Calculated properties

1. Nb6MoCo5 [Immm]: SevenNet-0 (machine-learned potential) minimum optical phonon frequency ω_min at the Γ point (imaginary modes negative) -132.7 cm⁻¹
2. NaIrS2 [P-3m1]: DFT-PBEsol minimum optical phonon frequency ω_min at the Γ point (imaginary modes negative) 113.9 cm⁻¹
3. ordered BaCl1.5Br0.5 [No. 164]: DFT-PBEsol minimum optical phonon frequency ω_min at the Γ point (imaginary modes negative) 54.72 cm⁻¹
4. Cs4WO5 [No. 79]: SevenNet-l3i5 (machine-learned potential) minimum optical phonon frequency ω_min at the Γ point (imaginary modes negative) -87.03 cm⁻¹
5. EuPtAl2 [No. 166]: DFT-HSE06 minimum optical phonon frequency ω_min at the Γ point (imaginary modes negative) 66.92 cm⁻¹
6. Li2CaMgF6 [No. 146]: DFT-PBEsol minimum optical phonon frequency ω_min at the Γ point (imaginary modes negative) 126.7 cm⁻¹
7. MgTiTe2 [No. 194]: DFT-PBEsol minimum optical phonon frequency ω_min at the Γ point (imaginary modes negative) 56.20 cm⁻¹
8. MnFeRhGe [F-43m]: DFT-r2SCAN minimum optical phonon frequency ω_min at the Γ point (imaginary modes negative) 202.4 cm⁻¹
9. SrAu3Ga2 [No. 191]: DFT-PBEsol minimum optical phonon frequency ω_min at the Γ point (imaginary modes negative) 33.06 cm⁻¹
10. PdCdIn4 [No. 123]: PET-OMat-S (machine-learned potential) minimum optical phonon frequency ω_min at the Γ point (imaginary modes negative) 60.34 cm⁻¹
11. AuCu2Hg [No. 119]: PET-MAD-S 1.6 (machine-learned potential) minimum optical phonon frequency ω_min at the Γ point (imaginary modes negative) 68.33 cm⁻¹
12. MnNi4 [No. 87]: MEAM (force field) minimum optical phonon frequency ω_min at the Γ point (imaginary modes negative) 191.3 cm⁻¹
13. CoRh3Sb4S4 [No. 146]: PET-OMat-S (machine-learned potential) minimum optical phonon frequency ω_min at the Γ point (imaginary modes negative) 101.6 cm⁻¹
14. Ag2PdAu9 [No. 12]: MACE-MPA-0 (machine-learned potential) minimum optical phonon frequency ω_min at the Γ point (imaginary modes negative) 48.37 cm⁻¹
15. GaPd6Te [No. 123]: DFT-PBEsol minimum optical phonon frequency ω_min at the Γ point (imaginary modes negative) 63.55 cm⁻¹
16. Cu2HgAl2S5 [No. 8]: MACE-MPA-0 (machine-learned potential) minimum optical phonon frequency ω_min at the Γ point (imaginary modes negative) 33.27 cm⁻¹
17. ordered Hf0.25Zr0.75O2 [No. 21]: MACE-MPA-0 (machine-learned potential) minimum optical phonon frequency ω_min at the Γ point (imaginary modes negative) 103.7 cm⁻¹
18. Ni3Ag2Cu2 [No. 12]: PET-OMat-S (machine-learned potential) minimum optical phonon frequency ω_min at the Γ point (imaginary modes negative) 104.4 cm⁻¹
19. UPdSb [No. 194]: DFT-PBEsol (remark: doubtful: this method may have relaxed the cell to another structure than the given one) minimum optical phonon frequency ω_min at the Γ point (imaginary modes negative) 51.42 cm⁻¹
20. In2AlP2As [No. 156]: PET-OMAD-S (machine-learned potential) minimum optical phonon frequency ω_min at the Γ point (imaginary modes negative) 31.00 cm⁻¹
21. Ta5Re3 [P4/mmm]: PET-OMat-S (machine-learned potential) minimum optical phonon frequency ω_min at the Γ point (imaginary modes negative) 68.03 cm⁻¹
22. TaSi3C4 [No. 160]: SevenNet-l3i5 (machine-learned potential) minimum optical phonon frequency ω_min at the Γ point (imaginary modes negative) 85.24 cm⁻¹
23. MgCdZn4Se6 [P3m1]: PET-OMAD-S (machine-learned potential) minimum optical phonon frequency ω_min at the Γ point (imaginary modes negative) 25.90 cm⁻¹
24. La2ScLuO6 [No. 6]: MACE-MPA-0 (machine-learned potential) minimum optical phonon frequency ω_min at the Γ point (imaginary modes negative) 78.34 cm⁻¹